Computed values

[optB88-vdW] Ti₅Ir [P4/mmm]: near-Fermi-level density of states (DOS, window half-width ≈ 0.2 eV) = 1.281 states/eV per atom
[GW (G₀W₀@r2SCAN)] Sc₂H₂FBr₃ [P3m1]: calculated electronic band gap = 4.91 eV
[LDA] PtN₂ (platinum pernitride) [Pa3̄], (001) in-plane biaxial strain of -0.8%: conduction-band effective mass = 0.56 mₑ
[r²SCAN] Y₃ScO₆ [R3], under uniaxial strain of +1.6% in the [0001] direction, other dimensions fixed (remark: doubtful): hole effective mass m_h* harmonically averaged over directions = 2.524 mₑ
[HSE] TiNi₅ [C2/m]: near-Fermi-level density of states (DOS, window half-width ≈ 0.2 eV) = 0.513 states/eV per atom
[r²SCAN] CaBi₂O₆ [P3̄1m], (101̄0) in-plane biaxial strain of +0.5% (remark: doubtful): hole effective mass m_h* harmonically averaged over directions = 3.652 mₑ
[SevenNet-0 (machine-learned potential)] HfW4Si3C8 [P3m1], +1.5% biaxial strain in the (0001) plane (remark: doubtful: it relaxed to a cell whose proportions differ from the given one's by over 8%): E_strained − E_unstrained = -9.668 meV/atom, mean in-plane normal stress in the tension-positive convention = -15.03 GPa
[r²SCAN] NaSrHfNbO₆ [F4̄3m], (001) in-plane biaxial strain of +3% (remark: doubtful): hole effective mass m_h* harmonically averaged over directions = 1.531 mₑ